DFT results

K2UO4 (potassium uranate) (I4/mmm) | HSE12 | calculated smallest direct gap: 4.782 eV
(010)-oriented WAlO4 surface (P21/c), 9.0 Å film | HISS (remark: doubtful) | calculated smallest direct gap: 0.584 eV